## cubic CoAl(110) grown on hcp Er(0001)
r2SCAN+rVV10 results
work of separation per unit area: 3.51 J/m2
closest atomic contact across the interface: 2.60 Å
V_CPD: 1.62 eV

## In0.5Ga0.5P/In0.5Al0.375Ga0.125P heterojunction, coherently strained to (001)-oriented GaAs
HSE06 + SOC results
conduction band offset (In0.5Al0.375Ga0.125P relative to In0.5Ga0.5P): 0.0650 eV
valence band offset (In0.5Ga0.5P relative to In0.5Al0.375Ga0.125P): 0.195 eV
theoretical band gap of In0.5Ga0.5P: 1.94 eV
theoretical band gap of In0.5Al0.375Ga0.125P: 2.20 eV

## Ca2N/single-layer antimonene
r2SCAN+rVV10 with HSE06 band edges results
remark: the sheet didn't stay whole; this method failed a lab check: a barrier's change between two contacts, against spectra
Schottky barrier to the conduction band: 0.582 eV
Schottky barrier to the valence band: 0.888 eV

## Pmn21 Te2SO7(110) on P-3m1 AgScSe2(10-12)
r2SCAN+rVV10 results
work of separation per unit area: 0.602 J/m2
closest atomic contact across the interface: 2.01 Å
interfacial dipole: 0.164 eV

## Ca3GaAs3 [Pnma]
r2SCAN meta-GGA results
incompressibility: 50 GPa

## In0.6875Ga0.3125As/In0.6875Al0.125Ga0.1875As heterojunction, coherently strained to (001)-oriented In0.75Al0.25P
HSE06 + SOC results
conduction band offset (In0.6875Al0.125Ga0.1875As relative to In0.6875Ga0.3125As): 0.160 eV
valence band offset (In0.6875Ga0.3125As relative to In0.6875Al0.125Ga0.1875As): 0.0737 eV
theoretical band gap of In0.6875Ga0.3125As: 0.501 eV
theoretical band gap of In0.6875Al0.125Ga0.1875As: 0.735 eV

## Rh(111)/CaO(001) interface
r2SCAN+rVV10 with HSE06 band edges results
Schottky barrier to the conduction band: 2.78 eV

## C2/c Ta2O5(100) on P-31m BaSb2O6(11-20), fit 2
r2SCAN+rVV10 with HSE06 band edges results
valence band offset (Ta2O5 relative to BaSb2O6): 0.933 eV
conduction band offset (Ta2O5 relative to BaSb2O6): 0.754 eV

## hexagonal Si3N4(0001)/cubic Li2Se(111) interface, lattice match 2
r2SCAN+rVV10 with HSE06 band edges results
valence band offset (Si3N4 relative to Li2Se): 0.0769 eV
conduction band offset (Si3N4 relative to Li2Se): 2.19 eV

## Sb(0001)/polar orthorhombic hafnia-structured HfO2(100) interface
r2SCAN+rVV10 results
remark: this method failed a lab check: a work of adhesion's change between two substrates
interface separation energy: 0.420 J/m2
work of adhesion (capped at twice the metal surface energy): 0.416 J/m2
wetting angle: 67.3 °

## cubic InAs(100) grown on hexagonal Sc2O2S(0001), lattice match 2
r2SCAN+rVV10 results
work of separation per unit area: 0.467 J/m2
closest atomic contact across the interface: 2.28 Å
interfacial dipole: 0.567 eV

## chalcopyrite-type CuPN2(101)/tetragonal MgF2(100) interface
r2SCAN+rVV10 with HSE06 band edges results
valence band offset (CuPN2 relative to MgF2): 4.67 eV
conduction band offset (CuPN2 relative to MgF2): -1.67 eV

## Fm-3m Au(100) on F-43m NbRuSb(100), fit 3
r2SCAN+rVV10 with HSE06 band edges results
remark: this method failed a lab check: a barrier's change between two metals on one substrate
Schottky barrier to the conduction band: 0.266 eV
Schottky barrier to the valence band: 0.727 eV

## tetragonal Sn(100) grown on cubic SiGe(110)
r2SCAN+rVV10 results
remark: this method failed a lab check: work of separation
work of separation per unit area: 1.41 J/m2

## tetragonal WSi2(001) grown on orthorhombic Pb2OClF(010)
r2SCAN+rVV10 results
closest atomic contact across the interface: 2.25 Å
interfacial dipole: -0.0204 eV

## tetragonal Ga2AsP(112) [zincblende (110)]/cubic Y2O3(110) interface
r2SCAN+rVV10 with HSE06 band edges results
valence band offset (Ga2AsP relative to Y2O3): 3.56 eV
conduction band offset (Ga2AsP relative to Y2O3): -0.363 eV